Calculated properties

* tetragonal Ta₅VSn₂ in P4̄m2, Hf_V center, 1/4 substitution: DFT (r2SCAN) electronic DOS in a window of about ±0.4 eV centered on the Fermi energy 0.980 states/eV per atom
* PuH3 in P-3m1, Sc substituting for Pu, 1 in 12: DFT (r2SCAN) electronic DOS in a window of about ±0.4 eV centered on the Fermi energy 0.254 states/eV per atom, electron spin polarization in an energy window around EF 9.07 %, net μ_spin per cell 4.996 μ_B, maximum atom-resolved spin moment 4.905 μ_B
* rhombohedral Ga₅N₂As₂Sb in R3m, (112̄0) face, film 5.6 angstroms in thickness: DFT-PBEsol CBM depth below vacuum 4.46 eV
* trigonal B₃P₂As in P3m1, (112̄0) face, film 9.8 angstroms in thickness: WC ionisation energy 5.25 eV
* monoclinic Ni₅Pt₃Pd₆Al₂ in C2: DFT-PBEsol (remark: doubtful) magnetization M 0.23 μB per atom
* TaIrGe in F-43m: DFT-PBEsol (remark: without LO-TO splitting) top zone-centre optical mode 209 cm⁻¹
* tetragonal BaZnGa₂Al in I4̄m2, neutral Alᵢ center, 25 atoms per supercell: PBEsol+U electronic DOS in a window of about ±0.4 eV centered on the Fermi energy 0.314 states/eV per atom
* tetragonal CuSn₄ in P4/nbm, (1 0 1) face, film 6.4 angstroms in thickness: N12 workfunction 3.80 eV
* Hf₄ZrSTe₉, neutral v_Te center (site 4 of 9) in a sheet, supercell size: 30 atoms, reference: pure elements: rev-vdW-DF2 (remark: doubtful: it includes the strain energy of another functional's geometry) defect formation enthalpy ΔHf 2.82 eV
* cubic PdPt₃In₄ in Im3̄m: DFT-PBEsol formation enthalpy -0.43 eV/atom
* BiSbTe₂Se, neutral Se_Sb center (next to 1 Se and 5 Te) in a sheet, supercell size: 20 atoms, reference: pure elements: PET-MAD-S 1.6 (machine-learned potential) defect formation enthalpy ΔHf 0.93 eV
* In4N3As in P3m1, neutral N vacancy (site 2 of 3), 32-atom cell, from the pure elements: vdW-DF3-opt2 defect formation enthalpy ΔHf 1.27 eV
* orthorhombic CaMg₂Rh in Pnma, (0 1 0) face, film 3.9 angstroms in thickness: HISS (remark: doubtful: it includes the strain energy of another functional's geometry) γ_surf 0.74 J/m^2
* orthorhombic SrHOI in Pnma, (0 1 0) face, film 4.2 angstroms in thickness: HSE12+SOC (remark: doubtful: it includes the strain energy of another functional's geometry) γ_surf 0.25 J/m^2
* SnGe3Si2N8 in R-3m, neutral Sn vacancy, 56-atom cell: hybrid DFT (HSE06) theoretical widest DOS gap near the Fermi level EF 0.728 eV, theoretical E_LUMO − E_HOMO 0.000 eV, net μ_spin per cell 4 μ_B, maximum atom-resolved spin moment 0.453 μ_B
* monoclinic PdCuAg₃Au₃ in C2: DFT (r2SCAN) density 13.73 g/cc, average nearest-neighbour interatomic distance 2.792 Å, mean separation ⟨d⟩ between gold and its 12 closest neighbors 2.869 Å, mean separation ⟨d⟩ between silver and its 12 closest neighbors 2.868 Å
* tetragonal TiMoN in P4/nmm: DFT (r2SCAN) unit-cell parameter a 3.059 Å, length of lattice vector c 7.595 Å
* trigonal TlGeSbBr₆ in P312, (112̄0) face, film 3.6 angstroms in thickness: N12 (remark: doubtful: the cells may differ in a second way, such as a distortion that only some of them made, so their differences needn't come from the stated change) theoretical minimum direct energy gap 2.172 eV
* monoclinic CuNiZn₂Ge in P2/m: DFT (r2SCAN) unit-cell parameter a 5.048 Å, b-axis length 3.990 Å, length of lattice vector c 6.893 Å, density 7.791 g/cc, average nearest-neighbour interatomic distance 2.425 Å, ∠(a, c) of the conventional cell 90.22 °
* tetragonal VRh₂Ga in P4/mmm: r2SCAN+SOC electronic DOS in a window of about ±0.2 eV centered on the Fermi energy 0.631 states/eV per atom, mean magnitude of the group velocity on the Fermi surface 4.659 10⁵ m/s
* monoclinic LiCO₂ in P2₁/c, B_C center, 1/8 substitution: hybrid DFT (HSE06) (remark: doubtful) theoretical widest DOS gap near the Fermi level EF 2.394 eV
* rhombohedral Al₅B₂N₇ in R3m, Si_B center (site 2 of 2), dopant: Si, 12.5%: DFT (r2SCAN) unit-cell parameter a 2.975 Å, length of lattice vector c 50.81 Å, average distance from the dopant atom to the nearest neighboring atom 1.756 Å, relative change in mean atomic volume 1.279 %
* cubic K₂YO₆I in Fm3̄m: r2SCAN+D3(BJ) formation enthalpy -1.99 eV/atom
* trigonal WCoNi₂Si₅ in P3m1: DFT-PBEsol C33 316.8 GPa, C44 86.06 GPa, ν_VRH 0.302, isotropic aggregate VP 6.533 km s⁻¹, vt (polycrystal) 3.479 km s⁻¹, Debye characteristic temperature from elastic data 488.7 K